{"formula": "Zn4BeS5", "sg": "I-4m2", "case": "element: Be, hole: whole", "xc": "r²SCAN, with a whole hole", "first-inflection energy of the beryllium K absorption edge with a full 1s core hole [eV]": 115.7, "full-core-hole first-peak position in Be 1s XAS [eV]": 116.5, "full-core-hole (FCH) Be 1s photoabsorption cross section at the lowest-energy peak [Mb]": 10.120, "Be K-edge XAS energy at maximum intensity, E_max (FCH) [eV]": 116.5}
{"formula": "BeAl2O4", "sg": "Pnma", "case": "element: Be, hole: whole", "xc": "r²SCAN, with a whole hole", "first-inflection energy of the beryllium K absorption edge with a full 1s core hole [eV]": 118.2, "full-core-hole first-peak position in Be 1s XAS [eV]": 118.8, "full-core-hole (FCH) Be 1s photoabsorption cross section at the lowest-energy peak [Mb]": 14.810, "Be K-edge XAS energy at maximum intensity, E_max (FCH) [eV]": 118.8}
{"formula": "Hg₄BeSe₅", "sg": "I4̄", "case": "element: Be, hole: whole", "xc": "r²SCAN, with a whole hole", "first-inflection energy of the beryllium K absorption edge with a full 1s core hole [eV]": 114.1, "full-core-hole first-peak position in Be 1s XAS [eV]": 116.9, "full-core-hole (FCH) Be 1s photoabsorption cross section at the lowest-energy peak [Mb]": 8.670, "Be K-edge XAS energy at maximum intensity, E_max (FCH) [eV]": 116.9}